* Sn7PbSr8K8HCl38F in No. 1: DFT-HSE06 calculated band gap with spin-orbit coupling 3.55 eV
* Ni2Co3Te in No. 176: DFT-r2SCAN bulk modulus 119 GPa
* SnRu6Ta5 in No. 10, (001) surface: the study of adsorption in HSE06 (starting from r2SCAN's structures) adsorption energy of O by HSE06 -2.52 eV
* Au3Cu2Ba in No. 191: DFT-r2SCAN formation energy -0.36 eV/atom